DFT results

Task: estimate the r2SCAN+rVV10 result for the reaction O-SiH2(NHtBu)* + NH3 → O-SiH2(NH2)* + tBuNH2 (co-reactant's ligand exchange; following O-H* + SiH2(NHtBu)2 → O-SiH2(NHtBu)* + tBuNH2; the grafted Si is bonded to one O of the surface) on α-cristobalite SiO2(101) with 4.9 single silanols per nm² (1.63 nm² cell) (remark: this method missed its lab check on barriers; a higher saddle may lie on the way; a lower path may exist).
Answer: activation barrier (from the adsorbed state) 0.86 eV, transition-state energy (relative to the separated reactants) 0.17 eV and overall barrier (largest rise from any state to a later one, desorption included) 1.10 eV

Q: What does r2SCAN on HSE06 geometries give for Te on Si's site in diamond cubic Si (Fd-3m) (charge +1, spin 1/2, about Td symmetry, nucleus: Si with 4 Si at 2.36 Å, 5.91 Å from the atom with the most spin, mean of 12 alike) (remark: probably depends on the cell's size; sensitive to the k-mesh)?
A: The net spin on the atom (in its Voronoi cell) is 0.003 electrons.

Q: What does r²SCAN give for an O atom (bonded to 1 In, 1 Ga and 1 Zn; 3.06 Å from the defect) at an O vacancy holding one H (charge -1; as H on metal; the missing O was bonded to 3 In and 1 Ga; nearest metals In at 1.6 Å, In at 1.8 Å, In at 2.2 Å, Zn at 3.5 Å and Ga at 3.6 Å) in amorphous InGaZnO4 (remark: such values missed their lab check; a learned potential made the glass; metals trap two of the electrons, and in HSE06 such forms are almost never as stable as charge +1; the sign means little, as η is near 1)?
A: The quadrupole coupling C_Q of ¹⁷O is 4.82 MHz and the field-gradient asymmetry η is 0.96.

Q: What does HSE06 ΔSCF on r2SCAN+rVV10 geometries give for an O atom (in C5H7O2; bonded to C, and to 2 Hf of the surface) of reacted acetylacetone (enol) (split into C5H7O2 (on Hf) and H (on N)) on aminated monoclinic HfO₂(001) (bridging NH₂: 3.8 nm⁻², bridging OH: 3.8 nm⁻²) (surface coverage 0.95 nm⁻²) (remark: its lab check passed, but had no case like this; the surface is metastable, as it has a lower form; other products may be lower)?
A: The core-level O 1s binding energy (from the vacuum level of the adsorbate-free surface, calibrated to one measured line) is 536.61 eV and the core-level O 1s binding-energy shift (relative to the substrate's own line) is 1.91 eV.

Q: What does transition-state theory on optB88-vdW//r2SCAN+rVV10 give for HfCl4 adsorbed on a full inhibitor layer of 2,2,6,6-tetramethyl-3,5-heptanedione (enol) (bound by Hthd → C11H19O2* + ½ H2; 1.9 per nm²) on bare (0001) face of ruthenium (in-plane cell area 1.57 nm²) (remark: not checked against measurements; with estimated vibrations)?
A: The Arrhenius activation energy of molecular desorption (250 °C) is 0.52 eV, the log10 of the rate constant of molecular desorption in s⁻¹ (150 °C) is 10.3, the log10 of the rate constant of molecular desorption in s⁻¹ (250 °C) is 11.5 and the log10 of the rate constant of molecular desorption in s⁻¹ (350 °C) is 12.3.